Simulation summary

crystal & symmetry & method & enthalpy of formation [eV/atom] \\
\hline
CdI2-type RhTe2 & - & vdW-DF-cx & -0.4 \\
Mo3N2 & R-3m & HSE06+D3 & -0.4 \\
GaMgAgTe3 & Cc & r2SCAN+rVV10 & -0.5 \\
Pt2ScCa & P4/mmm & DFT (r2SCAN) & -1.2 \\
TbIBr2 & C2/m & rev-vdW-DF2 & -1.7 \\
WAl15Bi8As8 & C2 & r2SCAN+rVV10 & -0.1 \\
ordered PbZr0.2Ti0.8O3 & Cmm2 & hybrid DFT (HSE06) & -2.4 \\
Zr8C3N4 & C2/m & DFT-PBEsol & -1.5 \\
AlCr4Se8 & F-43m & DFT (r2SCAN) & -0.8 \\
marcasite-type RuAs2 & Pnnm & DFT (r2SCAN) & -0.5 \\
Pd3Se4 & Fd-3m & DFT (r2SCAN) & -0.3 \\
CdAg2GeTeSe3 & Cm & r2SCAN+rVV10 & -0.3 \\
Sr2BaO3 & P-3m1 & r2SCAN+rVV10 & -3.0 \\
cation-ordered rock-salt NbLi3O4 & - & DFT (r2SCAN) & -2.6 \\
CdHgOSe & Pca21 & HSEsol & -0.6 \\
Al3Cu7 & C2/m & DFT (r2SCAN) & -0.2 \\